DFT results

crystal	space group	system	theory	enthalpy relative to the R3m structure [meV/atom]
zinc sulfide	F-43m	at 12 GPa	PET-MAD-S 1.6 (machine-learned potential)	-1.81